Simulation summary

Within r2SCAN, trigonal As2 F2 O6 Zr1 (space group P-3, no. 147) is found to have a mass per unit volume of 3.54 g cm⁻³, an energy relative to the most stable decomposition products of 32 meV per atom and a crystal binding energy relative to isolated atoms of 4.95 eV atom⁻¹.
Within r2SCAN, tetragonal B1 F5 Pt1 (space group P4/n, no. 85) is found to have a mass per unit volume of 5.53 g cm⁻³, an energy relative to the most stable decomposition products of 143 meV per atom and a crystal binding energy relative to isolated atoms of 4.41 eV atom⁻¹.
tetragonal Au2 Ho1 (space group I4/mmm, no. 139) was studied in r2SCAN, where its mass per unit volume equals 15.11 g cm⁻³, its energy relative to the most stable decomposition products equals -88 meV per atom and its electronic density of states at the Fermi level N(E_F) equals 0.34 per eV per atom.
Within r2SCAN+rVV10, cubic Cu3 Ta1 Te4 (space group P-43m, no. 215) is found to have a mass per unit volume of 7.12 g cm⁻³, an energy relative to the most stable decomposition products of -70 meV per atom and a crystal binding energy relative to isolated atoms of 4.14 eV atom⁻¹.
Within r2SCAN, cubic Ge1 Mg1 Ni2 (space group Fm-3m, no. 225) is found to have a mass per unit volume of 7.14 g cm⁻³, a crystal binding energy relative to isolated atoms of 3.97 eV atom⁻¹ and an electronic density of states at the Fermi level N(E_F) of 0.509 per eV per atom.
monoclinic Cs2 Ga1 Gd1 O4 (space group P21, no. 4) was studied in r2SCAN, where its mass per unit volume equals 5.50 g cm⁻³, its energy relative to the most stable decomposition products equals 34 meV per atom and its crystal binding energy relative to isolated atoms equals 4.82 eV atom⁻¹.
Within r2SCAN+rVV10, KBOS (space group Ima2) is found to have a mass per unit volume of 1.97 g cm⁻³ and a crystal binding energy relative to isolated atoms of 5.02 eV atom⁻¹.
tetragonal Na3 O4 P1 (space group I-42m, no. 121) was studied in r2SCAN, where its mass per unit volume equals 2.52 g cm⁻³, its energy relative to the most stable decomposition products equals 37 meV per atom and its crystal binding energy relative to isolated atoms equals 4.58 eV atom⁻¹. Measurements on Na3 O4 P1 (P-421c) find a cohesive energy of 3550.7 kJ/mol, or 4.6 eV per atom (enthalpy of atomisation at 298 K).
monoclinic Cd1 Na2 O2 (space group Cc, no. 9) was studied in r2SCAN, where its mass per unit volume equals 4.46 g cm⁻³ and its crystal binding energy relative to isolated atoms equals 3.10 eV atom⁻¹.
Within r2SCAN, monoclinic Ba1 Mo1 O6 Ra2 (space group C2/m, no. 12) is found to have a mass per unit volume of 7.43 g cm⁻³ and a crystal binding energy relative to isolated atoms of 5.49 eV atom⁻¹.
Be(OH)2 (space group P31) was studied in r2SCAN, where its mass per unit volume equals 2.01 g cm⁻³, its energy relative to the most stable decomposition products equals 29 meV per atom and its crystal binding energy relative to isolated atoms equals 4.61 eV atom⁻¹. Experiment gives Be(OH)2 (P212121) a density of 1.909 g/cm³ and a cohesive energy of 517.98 kcal/mol (single crystal, atomization enthalpy at 298.15 K).
rhombohedral CsGeCl3 (space group R3m, no. 160) was studied in r2SCAN+rVV10, where its mass per unit volume equals 3.37 g cm⁻³ and its crystal binding energy relative to isolated atoms equals 3.35 eV atom⁻¹. When CsGeCl3 (hexagonal) is measured, the density is 3.15 g/cm³ (298 K).